PET-OMAD-S (machine-learned potential) predicts that CdHgZn2Te4 (P-42m, #111) has a polycrystalline shear modulus in the Voigt-Reuss-Hill approximation of 17.31 GPa, a polycrystalline Young's modulus (Hill) of 45.83 GPa, a single-crystal elastic constant C11 of 56.90 GPa, a single-crystal elastic constant C12 of 35.13 GPa, a single-crystal elastic constant C13 of 37.02 GPa and a single-crystal elastic constant C33 of 58.55 GPa.
rVV10 predicts that Ti2SSe3 (P-1) has a lowest optical phonon frequency at Γ (imaginary shown as negative) of 28.35 cm-1.
r²SCAN+SOC predicts that ScCo (Pm-3m, #221) has a largest single-site spin moment (m_max) of 1.112 Bohr magnetons and a maximum absolute local orbital moment of 0.037 Bohr magnetons.
MS1 predicts that CaLaIrCu (Amm2, #38) has an enthalpy of formation of -0.35 eV/atom.
DFT-HSE06 predicts that Sr4Ir4AlSnSi2 (I4mm) has a density of states within about 0.4 eV of the Fermi energy of 0.435 states/eV per atom, a polycrystalline shear modulus in the Voigt-Reuss-Hill approximation of 32.23 GPa, a polycrystalline Young's modulus (Hill) of 75.55 GPa, a max. Γ phonon freq. (computed cell) of 373.1 cm-1, an energy relative to the composition-weighted average of Sr2Ir2AlSi and Sr2Ir2SnSi in their P4mm forms of 2.915 meV atom⁻¹ and a Poisson's ratio (Voigt–Reuss–Hill average) of 0.172.
v2-sregTM gives Ca2Ni3Au (R-3m, #166) a calculated bandgap energy of 0.00 eV.
HISS predicts that BaMgAu (P4/nmm, #129) (remark: doubtful: it relaxed to a cell whose proportions differ from the given one's by over 8%) has a density of states within about 0.2 eV of the Fermi energy of 0.714 states/eV per atom.
DFT-PBEsol gives TiAg2 (P4/nmm) (remark: without LO-TO splitting) a highest Γ-point phonon frequency of 296 cm-1.
mBEEF predicts that KN3 (R-3m) has an electron band mass of 0.98 m₀.
BEEF-vdW gives TaNi4Ga (F-43m) a V/N of 12.6 Å3/atom.
DFT-r2SCAN gives CsCaTlF4 (I4mm, #107) an enthalpy of formation of -3.16 eV/atom.
RPA@r²SCAN gives NbNi3Si4 (R3, #146) an enthalpy of formation of -0.25 eV/atom.